{"formula": "HfGeO4", "sg": "I41/amd", "xc": "MS1", "electron effective mass [m_e]": 0.45}